Computed values

We ran LAK on Ti6Nb2Si7Ge (#47) ([100]–[010] shear strain: +2.25%) and found that its density of states N(E) averaged over approximately E_F ± 0.4 eV is 0.533 states/eV per atom. When NbAlCr2Se6 (#146) (+1.5% biaxial (0001) strain at constant perpendicular cell length) is calculated with PBE, the density of states N(E) averaged over approximately E_F ± 0.2 eV is 0.328 states/eV per atom, the spin polarisation of the electronic states near the Fermi level is -52.80 % and the maximum local spin moment is 3.145 μ_B. When paraelectric NbLiO3 is calculated with PBEsol, the directionally averaged hole effective mass (harmonic mean) is 1.797 m_0. When InCo6BiN2 (#123) is calculated with RPBE, the net spin moment is 0.56 μ_B/atom. We ran PBEsol on Zn3MgO4 (#25) and found that its longest Mg–neighbour distance in the first coordination sphere is 1.971 Å. When AlLiS2 (#160) is calculated with r²SCANh, the calculated energy gap is 2.86 eV. When Ni6VHf (#187) is calculated with MACE-MPA-0 (machine-learned potential), the lowest zone-center optical phonon frequency (negative if imaginary) is 106.5 cm^-1. We ran PBEsol+D3 on Ga2Al3P3As2 (R3m) (+1.5% biaxial strain in the (0001) plane) and found that its calculated energy gap is 1.10 eV.